DFT results

PBE0-1/3 predicts that monoclinic MgAg2SnTe4 (magnesium silver tin telluride) (#5) has a calculated energy band gap of 2.30 eV.
PBEsol+D3 predicts that chalcopyrite MgGeP2 (+3% biaxial strain in the (001) plane, other dimensions held) has a calculated energy band gap of 1.25 eV. Experimentally, unstrained MgGeP2 (sphalerite, F-43m) has a band gap of 2.0 eV.